According to SCAN, KScZr2O6 [Amm2] has a hole effective mass (harmonic mean over directions) of 1.800 m₀.
According to PBEsol, HfNbC₂ [P4/mmm, #123] has an average DOS within approximately ±0.2 eV of the Fermi level of 0.297 states/eV per atom, a mean carrier speed at the Fermi energy of 7.111 10⁵ m/s, a Voigt–Reuss–Hill shear modulus of 208.3 GPa, a Young's modulus (Voigt–Reuss–Hill average) of 503.6 GPa, an elastic stiffness coefficient c11 of 553.5 GPa and an elastic stiffness coefficient c12 of 194.2 GPa.
According to EAM (force field), W₂PtNi [Pmmm, #47] (+1.5% biaxial strain in the (001) plane, other dimensions held) has a frequency of the lowest Γ-point optical mode (negative values denote imaginary frequencies) of 33.10 cm-1.
At the PBEsol level, a sheet of InS (-0.75% uniaxial strain in its plane, at right angles to a shortest lattice vector) shows an electron affinity χ of 4.44 eV.
According to PBEsol, TiZrGe [Cmcm, #63] (-1.2% biaxial strain in the (001) plane) has a longest Ti bond length in the first coordination shell of 3.345 Å and a strain perpendicular to the (001) plane of 0.850 %.
According to PBE+D3(BJ), ZrTiS₄ [P6̄m2, #187] (remark: doubtful) has an average DOS within approximately ±0.2 eV of the Fermi level of 0.293 states/eV per atom.
At the PBE+U level, Sr₂MnB₆O₁₂ [R3̄, #148] shows an E_form of -2.95 eV/atom.
At the PBEsol level, NbMoN₂ [P6̄, #174] (remark: doubtful) shows a first-shell ⟨d⟩ at the Nb site of 2.117 Å.
According to LDA, Al₂S₃ [R3̄c, #167] has a hole effective mass (harmonic mean over directions) of 0.682 m₀.
According to PBEsol, Co3Ge2 [P-6m2] (+0.75% uniaxial strain along [0001]) has an average lateral strain of -0.161 %.
At the PBEsol level, SnSi₂ [I4̄m2, #119] (-1.6% biaxial strain in the (110) plane) shows an energy relative to the unstrained structure of 4.805 meV/atom and an average of the two in-plane principal stresses (tension taken as positive) of -1.960 GPa.
At the PBE level, TiMo₃Fe₈ [P3m1, #156] (-1% uniaxial strain along [0001]) shows an average DOS within approximately ±0.4 eV of the Fermi level of 1.374 states/eV per atom.
At the PBE level, Pb₂SnTiO₆ [Pmm2, #25] shows a mean atomic volume of 14.9 Å^3/atom.
According to PBEsol, PbTaGe₂ [Pmm2, #25] has an E_form of 0.66 eV/atom.
At the PET-OMat-S (machine-learned potential) level, Fe₃AlSi [Pm3̄m, #221] (remark: without LO-TO splitting) shows a highest optical phonon frequency at Γ of 623 cm-1.
At the PET-OMat-S (machine-learned potential) level, grattarolaite (Fe₃PO₇) (-2.25% biaxial strain in the (0001) plane) (remark: not the ground state) shows a frequency of the lowest Γ-point optical mode (negative values denote imaginary frequencies) of -40.70 cm-1.